[r2SCAN with semicore states] amorphous InGaZnO4 (cooled at 270 K/ps), Zn atom (bonded to 4 O at 1.96 to 2.02 Å), defect-free, quenched sample 1 (remark: such values missed their lab check; a learned potential made the glass): ⁶⁷Zn quadrupolar coupling constant C_Q = 20.1 MHz